DFT results

r2SCAN, from the optical spectrum run on WMn2 [P6_3/mmc] finished: plasma energy of the free electrons = 2.00 eV
r2SCAN+rVV10, from the optical spectrum run on Ca2YSi5 [Amm2] finished: plasma energy of the free electrons = 2.78 eV
r2SCAN, from the optical spectrum run on Na2Ba2O [P6_3/mmc] finished: plasma energy of the free electrons = 2.05 eV
r2SCAN, from the optical spectrum run on KLiMgSbP [P4/nmm] finished: plasma energy of the free electrons = 4.86 eV
r2SCAN, from the optical spectrum run on Pd2CuZn2Al [P2_12_12_1] finished: plasma energy of the free electrons = 4.04 eV
r2SCAN, from the optical spectrum run on Rb2Nb3W3O14F4 [Pmm2] finished: plasma energy of the free electrons = 2.55 eV
r2SCAN, from the optical spectrum run on D022 TiAl3 finished: plasma energy of the free electrons = 4.41 eV
r2SCAN, from the optical spectrum run on Sc3Ti4N7 [R3] finished: plasma energy of the free electrons = 4.84 eV
r2SCAN+rVV10, from the optical spectrum run on NaSn2As2 [R-3m], wavelength: 633, thickness: 10 finished: plasma energy of the free electrons = 2.74 eV
r2SCAN+rVV10, from the optical spectrum run on TiTaN2 [P6_3/mmc] finished: plasma energy of the free electrons = 4.42 eV
r2SCAN+rVV10, from the optical spectrum run on Li2Mg4Pd4GeSb3 [Cmm2] finished: plasma energy of the free electrons = 4.78 eV
r2SCAN, from the optical spectrum run on Hf5C4Cl2 [P-3m1] finished: plasma energy of the free electrons = 2.65 eV
r2SCAN, from the optical spectrum run on TaGe2 [P6_222], wavelength: 633, thickness: 10 finished: plasma energy of the free electrons = 3.83 eV
r2SCAN+rVV10, from the optical spectrum run on Li2Zr2N3 [R-3m] finished: plasma energy of the free electrons = 3.96 eV
r2SCAN, from the optical spectrum run on Na5Ge3 [P63/mcm] finished: plasma energy of the free electrons = 3.17 eV
r2SCAN, from the optical spectrum run on CsCl-type LiPb finished: plasma energy of the free electrons = 9.57 eV